Calculated properties

r2SCAN+rVV10 gives KCrO3(IO3) in P21/c a magnitude of the Cr quadrupole coupling constant of 16.3 MHz, a highest-frequency Cr NQR line of 8.20 MHz, an iodine electric field gradient (V_zz) of -58.8 ×10²¹ V/m², an I-site field-gradient asymmetry parameter of 0.53, a magnitude of the I quadrupole coupling constant of 979 MHz and a highest-frequency I NQR line of 280 MHz.

r²SCAN gives Ti2FeNiPt2Ga2 in P-4m2 a magnitude of the Ga quadrupole coupling constant of 3.14 MHz and a highest-frequency Ga NQR line of 1.68 MHz.